First-principles data

We ran DFT-HSE06 on Cs2SbOF5 (I4mm) and found that its mean atomic volume is 23 A^3/atom.
We ran HISS on a (11-20) film of gadolinium diboride (thickness ≈ 8 Å, Y substituted for the outermost Gd) and found that its magnetic moment per atom is 1.4 Bohr magnetons per atom.
We ran r2SCAN+rVV10 on an Ag substitutional on Cu in LaCu3O4 (No. 223) (1-in-12 replacement) and found that its energy of substitution is 0.5 eV.
We ran DFT-PBEsol on a (001) slab of Ti4Pd4Au3 (No. 139) (15.7-Å-thick slab) and found that its surface formation energy is 2.2 J/m2.
When a (110) slab of Sr2InSn (No. 225) (11.3-Å-thick slab) is calculated with vdW-DF-cx, the WF is 3.1 eV.
When F substituting for O (site 5 of 5) in Li4TeO5 (P-1) (1 in 20) is calculated with DFT-PBEsol, the total magnetic moment per cell is 1 Bohr magnetons and the highest spin magnetic moment among all atomic sites is 0.189 Bohr magnetons.
When a (001) film of Sr3Au2Ge2 (about 14 Å thick (on the ordered crystal's own axes), with Ca for the outermost Sr) is calculated with OFR2, the WF is 3.4 eV.
We ran DFT-PBEsol on a Co substitutional on Pt in La2PtPd5 (No. 55) (1-in-4 replacement) and found that its density of electronic states g(E) within roughly 0.4 eV on either side of the Fermi level is 0.425 states/eV per atom, its DOS spin polarization near E_F is -32.44 %, its total magnetic moment per cell is 1.806 Bohr magnetons and its highest spin magnetic moment among all atomic sites is 1.552 Bohr magnetons.